Compound, Space group, Case, Functional, Remark, Result
(11-20) BaNiSn2 surface, No. 166, 6.5 Å thick film, r2SCAN+rVV10, -, γ_surf 0.83 J/m²
(100) Mg2S5Zn3 surface, No. 44, 7.7 Å thick film, HSE06, -, electron affinity χ 3.01 eV
(11-20) Al2MoN4W surface, No. 156, 7.5 Å thick film, r2SCAN, -, γ_surf 1.74 J/m²
BaPt2Zn2, I4/mmm, "(100) surface, 10.8 Å film", r2SCAN, -, work function Φ 3.36 eV
Cd3MgS4Te2Zn2, No. 8, -, PET-OMat-S (machine-learned potential), -, polycrystalline shear modulus in the Voigt-Reuss-Hill approximation 18.74 GPa; VRH-averaged elastic modulus E 49.78 GPa; maximum zone-centre vibrational frequency of the computational cell 303.0 1/cm; enthalpy of mixing ΔH_mix from the Cm end members MgCd3Zn2S6 and MgCd3Zn2Te6 27.03 meV atom⁻¹; νH 0.329; polycrystalline P-wave velocity 4.015 km s⁻¹
GdPdSb2, P4/nmm, "(100) surface, 8.8 Å film", PBEsol, -, γ_surf 1.01 J/m²
CeMg2Ni9, No. 166, "Co atom occupying a Ni lattice site (CoNi) (site 1 of 3), 1 out of 36", SOGGA, doubtful, net spin magnetisation per cell 6.274 μ_B
CoMn3, No. 194, "Ni atom occupying a Mn lattice site (NiMn), 1 out of 18", PBEsol, -, density of states N(E) averaged over approximately EF ± 0.4 eV 1.096 states/eV per atom